Simulation summary

| crystal | case | method | remark | free-surface segregation energy from a substitutional site in bulk Al3Sc (negative if bound) (solute on the Al3Sc fracture surface) [eV] |
|---|---|---|---|---|
| Mn occupying Sc sites at the coincidence-lattice interface of Al3Sc(111) against N-terminated TiN(111) | Γ = 1/0.87 atoms/nm², 1:4 interface supercell, twisted by 0°, TiN lattice strained -3.4% and -3.4% | r²SCAN | not checked against measurements; an idealized interface, with no sites tried inside the TiN; the conductor would break within itself first | -0.55 |